DFT results

(100)-oriented In2Te surface [Cmcm, no. 63], 8.7 Å thick by HSE12s → work function 4.20 eV
(100)-oriented V5Mo surface [Cmmm, no. 65], 8.5 Å thick by DFT-PBEsol → work function 4.80 eV
TiSiGe [Fdd2], (010) surface, 6.5 Å film by DFT-r2SCAN → work function 3.98 eV
Zr2TiCu, thin film exposing the (110) face, about 11 Å thick, with gold in place of the outermost copper by DFT-HSE06 → work function 4.11 eV
(110)-oriented TaTcIrAl surface [F-43m, no. 216], 6.5 Å thick by rev-vdW-DF2 → work function 4.95 eV
(101)-oriented InTe surface [I4/mcm, no. 140], 10.8 Å thick by DFT-PBEsol → work function 4.27 eV
TiV2, thin film exposing the (10-10) face, about 13 Å thick, with niobium in place of the outermost vanadium by DFT-HSE06 → work function 3.91 eV
(100)-oriented SrLa2Sn2 surface [P4/mbm, no. 127], 4.5 Å thick by SG4 → work function 2.47 eV